Simulation summary

r2SCAN+rVV10 run on Si2H6 adsorbed on amorphous HfO2 with 6.7 F per nm², coverage 0.84 per nm², intact (remark: one small patch, and a learned potential made the glass; the surface is metastable, as it has a lower form) finished: vacuum energy level shift on adsorption = -0.48 eV